Simulation summary

amorphous-phase InGaZnO₄, Zn atom (neighbours O at 1.92, 1.96 and 1.99 Å; H at 2.11 Å; nearest metal In at 2.79 Å; 2.11 Å from the defect) at an O vacancy holding one H (charge 0; as H on metal; the missing O was bonded to 1 In and 3 Zn; nearest metals In at 1.6 Å, Zn at 2.2 Å, Zn at 2.3 Å, Zn at 3.0 Å and In at 3.2 Å)
functional: LAK on r2SCAN geometries
remark: not checked against measurements; a learned potential made the glass; it may ionize in a larger cell; the isotropic part lacks core polarization; this form is never the stable one in HSE06
isotropic value of the ⁶⁷Zn hyperfine A tensor: 135 MHz
principal value of A(⁶⁷Zn) with the smallest magnitude: 125 MHz
⁶⁷Zn HFC tensor principal value of intermediate magnitude: 129 MHz
principal ⁶⁷Zn hyperfine coupling constant of largest magnitude: 149 MHz